{"formula": "hexagonal La2O3", "sg": "P-3m1", "case": "Cu on La's site, charge -1, spin 1/2, about Cs symmetry, nucleus: La with 7 O at 2.35 to 2.77 Å, 3.31 Å from the atom with the most spin, mean of 2 alike", "xc": "hybrid DFT (HSE06)", "remark": "hardly checked against measurements for such a metal; the isotropic part lacks core polarization", "isotropic hyperfine constant a_iso of ¹³⁹La [MHz]": -4.85, "¹³⁹La dipolar hyperfine term A_dip (A∥ = A_iso + 2A_dip) [MHz]": 0.76}